triclinic C12H13ClN2OS (space group P-1, #2) by r2SCAN+rVV10 → electron effective mass mn* (density of states) 9.6 m₀, conduction band effective density of states Nc at 300 K 7.5e+20 per cm³, E_CB2 − E_CB1 0.01 eV, hole effective mass 42 m₀, hole DOS effective mass 15 m₀, NV (300 K) 1.5e+21 per cm³
orthorhombic FrCeAgS3 (space group Cmcm, #63) by r2SCAN+rVV10 → electron effective mass mn* (density of states) 32 m₀, conduction band effective density of states Nc at 300 K 4.6e+21 per cm³, E_CB2 − E_CB1 0.00 eV, hole effective mass 1.5 m₀, hole DOS effective mass 2.2 m₀, NV (300 K) 8.4e+19 per cm³
K2CaThSe4 (space group P2/m) by r2SCAN+rVV10 → electron effective mass mn* (density of states) 1.0 m₀, conduction band effective density of states Nc at 300 K 2.6e+19 per cm³, E_CB2 − E_CB1 0.83 eV, hole effective mass 1.5 m₀, hole DOS effective mass 2.5 m₀, NV (300 K) 1e+20 per cm³
monoclinic Rb3NpSe4 (space group P2/c, #13) by r2SCAN+rVV10 → electron effective mass mn* (density of states) 4.3 m₀, conduction band effective density of states Nc at 300 K 2.2e+20 per cm³, energy of the next same-spin conduction band above the lowest conduction band 0.07 eV, hole effective mass 5.2 m₀, hole DOS effective mass 8.6 m₀, NV (300 K) 6.4e+20 per cm³
orthorhombic Ac2MgH8 (space group Imm2, #44) by DFT (r2SCAN) → electron effective mass mn* (density of states) 0.77 m₀, conduction band effective density of states Nc at 300 K 1.7e+19 per cm³, E_CB2 − E_CB1 1.31 eV, hole effective mass 0.58 m₀, hole DOS effective mass 1.2 m₀, NV (300 K) 3.4e+19 per cm³
tetragonal Sr3MnTiO7 (space group I4mm, #107) by r2SCAN+U → electron effective mass mn* (density of states) 1.1 m₀, conduction band effective density of states Nc at 300 K 2.9e+19 per cm³, energy of the next same-spin conduction band above the lowest conduction band 1.26 eV, hole effective mass 2.6 m₀, hole DOS effective mass 4.2 m₀, NV (300 K) 2.2e+20 per cm³
CsSrBiBr6 (space group P312) by r2SCAN+rVV10 → electron effective mass mn* (density of states) 1.5 m₀, conduction band effective density of states Nc at 300 K 4.8e+19 per cm³, E_CB2 − E_CB1 0.33 eV, hole effective mass 9.9 m₀, hole DOS effective mass 8.7 m₀, NV (300 K) 6.4e+20 per cm³
monoclinic Ac2NpPuN6 (space group P2_1/c, #14) by DFT (r2SCAN) → electron effective mass mn* (density of states) 2.2 m₀, conduction band effective density of states Nc at 300 K 8e+19 per cm³, energy of the next same-spin conduction band above the lowest conduction band 0.11 eV, exchange splitting between the conduction band minima of the two spin channels 0.42 eV, hole effective mass 4.0 m₀, hole DOS effective mass 3.9 m₀
AuInO2 (space group R-3m) by DFT (r2SCAN) → electron effective mass mn* (density of states) 0.41 m₀, conduction band effective density of states Nc at 300 K 6.5e+18 per cm³, E_CB2 − E_CB1 3.66 eV, hole effective mass 0.66 m₀, hole DOS effective mass 3.4 m₀, NV (300 K) 1.6e+20 per cm³
monoclinic C14H12F2N4O4 (space group Cc, #9) by r2SCAN+rVV10 → electron effective mass mn* (density of states) 12 m₀, conduction band effective density of states Nc at 300 K 1e+21 per cm³, E_CB2 − E_CB1 0.00 eV, hole effective mass 8.7 m₀, hole DOS effective mass 8.0 m₀, NV (300 K) 5.7e+20 per cm³
SrCu3O4 (space group Cmmm) by DFT (r2SCAN) → electron effective mass mn* (density of states) 5.6 m₀, conduction band effective density of states Nc at 300 K 3.3e+20 per cm³, energy of the next same-spin conduction band above the lowest conduction band 0.00 eV, hole effective mass 1.0 m₀, hole DOS effective mass 3.9 m₀, NV (300 K) 1.9e+20 per cm³
CsRbVSe3 (space group C2/m) by r2SCAN+rVV10 → electron effective mass mn* (density of states) 3.3 m₀, conduction band effective density of states Nc at 300 K 1.5e+20 per cm³, energy of the next same-spin conduction band above the lowest conduction band 0.03 eV, hole effective mass 6.6 m₀, hole DOS effective mass 8.3 m₀, NV (300 K) 6e+20 per cm³
Ho2LuN3 (space group P-3m1) by DFT (r2SCAN) → electron effective mass mn* (density of states) 0.55 m₀, conduction band effective density of states Nc at 300 K 1e+19 per cm³, E_CB2 − E_CB1 3.61 eV, hole effective mass 0.47 m₀, hole DOS effective mass 1.1 m₀, NV (300 K) 2.9e+19 per cm³
C4H2OS4 (space group P21/c) by r2SCAN+rVV10 → electron effective mass mn* (density of states) 8.8 m₀, conduction band effective density of states Nc at 300 K 6.6e+20 per cm³, E_CB2 − E_CB1 0.00 eV, hole effective mass 4.7 m₀, hole DOS effective mass 5.5 m₀, NV (300 K) 3.2e+20 per cm³
monoclinic Rb3Pm2HoTe6 (space group C2/m, #12) by r2SCAN+rVV10 → electron effective mass mn* (density of states) 1.3 m₀, conduction band effective density of states Nc at 300 K 3.8e+19 per cm³, E_CB2 − E_CB1 0.20 eV, hole effective mass 0.53 m₀, hole DOS effective mass 1.0 m₀, NV (300 K) 2.7e+19 per cm³
orthorhombic La3BiTe6 (space group Cmc2_1, #36) by r2SCAN+rVV10 → electron effective mass mn* (density of states) 0.60 m₀, conduction band effective density of states Nc at 300 K 1.2e+19 per cm³, E_CB2 − E_CB1 0.61 eV, hole effective mass 0.58 m₀, hole DOS effective mass 1.5 m₀, NV (300 K) 4.6e+19 per cm³